When Li2NaTaS4 (space group #111) is calculated with r2SCAN, the V/N is 31.8 Å³/atom.
When InB3Sb4 (space group #8) is calculated with PBEsol, the V/N is 21.3 Å³/atom.
We ran r2SCAN+rVV10 on Hf3Zr2TiAu3Cu3 (space group Cmm2) and found that its D(E) averaged from about 0.4 eV below to about 0.4 eV above EF is 0.508 states/eV per atom and its ΔE_mix vs. P4mm HfTiAuCu and P4mm HfZrAuCu is 9.129 meV per atom.
When Ta2O5 (space group #59) (-3% equibiaxial strain in (001)) is calculated with TM, the computed bandgap is 3.01 eV. Experiment gives unstrained Ta2O5 (phase not stated) a band gap of 4.0 eV (approximate).
When Ga2Al3Se8 (space group #12) is calculated with HSE06, the V/N is 21.9 Å³/atom.
When Ga3AlPAs3 (space group #156) (+2% equibiaxial strain in (0001), other strain components zero) is calculated with PET-OMat-S+D3(BJ) (machine-learned potential) (remark: without LO-TO splitting), the maximum zone-center phonon frequency (no LO-TO splitting) is 364 1/cm.
When Pb2CdSTe2 (space group #164) is calculated with evGW0@PBEsol, the computed min. direct gap is 1.142 eV.
When Mg2AgGaS4 (space group I-42m) is calculated with HLE16, the average electronic part of the relative permittivity is 3.868, the polarization-averaged long-wavelength refractive index is 1.967 and the Δn (ne − no) is -0.033.